DFT results

DFT-r2SCAN run on CoRuAs in P-62m finished: volume = 13 Å³ per atom
r2SCAN+U run on Li3Mg5O32Si2Ti14 in #1 finished: volume = 11 Å³ per atom